Simulation summary

| crystal | symmetry | system | functional | remark | isotropic hyperfine parameter a for ¹⁹⁷Au [MHz] | b(¹⁹⁷Au) (A_∥ = A_iso + 2b) [MHz] |
|---|---|---|---|---|---|---|
| diamond cubic Si | Fd-3m | Au on Si's site next to interstitial Li, charge -1, spin 1/2, about C1 symmetry, nucleus: Au with 4 Si at 2.35 to 2.44 Å and 1 Li at 2.44 Å, part of the defect, 2.44 Å from the atom with the most spin | HSE06 | transition-metal guests' couplings missed their lab check; the orbital term is left out, and may be large | -21.5 | 18.2 |